First-principles data

Crystal & Space group & Theory & Remark & Formation energy [eV/atom] \\
\hline
Ta2Ni4AlGe5 & I4/mmm & DFT (LDA) & doubtful: it includes the strain energy of another functional's geometry & -0.16 \\
KLaSSe & R3m & DFT (LDA) & doubtful: it includes the strain energy of another functional's geometry & -1.89 \\
Hf$_5$Te$_4$ & I4/m & N12 & doubtful: it includes the strain energy of another functional's geometry & -0.72 \\
ordered Rb$_2$Se$_{0.5}$Te$_{0.5}$ & R$\bar{3}$m & TM & doubtful: it includes the strain energy of another functional's geometry & -1.05 \\
ordered Ta$_{0.75}$Nb$_{0.25}$Au$_2$ & Immm & PET-OMat-S (machine-learned potential) & - & -0.09 \\
FePt2Pd2Ni3 & P2/m & optB86b-vdW & doubtful: it includes the strain energy of another functional's geometry & -0.03 \\
LiSnAs & R$\bar{3}$m & DFT-HSE06 & doubtful: it includes the strain energy of another functional's geometry & -0.40 \\
ordered InP$_{0.5}$Sb$_{0.5}$ & Cm & vdW-DF3-opt1 & doubtful: it includes the strain energy of another functional's geometry & -0.12 \\
Ca$_2$CoNiO$_2$ & I$\bar{4}$2m & TM & doubtful: it includes the strain energy of another functional's geometry & -1.34 \\
MgPb$_4$S$_4$Se & Imm2 & revTPSS & doubtful: it includes the strain energy of another functional's geometry & -0.71 \\
Zr$_8$N$_2$O & C2/m & MACE-MPA-0 (machine-learned potential) & - & -1.15 \\
Ca$_4$GeSe$_5$ & I4 & PET-OMAD-S (machine-learned potential) & - & -1.67 \\
BiSb3Si6S18 & P3 & DFT-PBEsol & - & -0.42 \\
Ni2MoGe3 & Pmc21 & PET-OMat-S (machine-learned potential) & - & -0.22 \\
ordered Mg$_{0.25}$Cd$_{0.75}$S$_{0.25}$Te$_{0.75}$ & R3m & SCAN+rVV10 & doubtful: it includes the strain energy of another functional's geometry & -0.62 \\
CsCo$_3$O$_6$ & C2/m & r²SCAN+rVV10 & doubtful: it includes the strain energy of another functional's geometry & -1.42 \\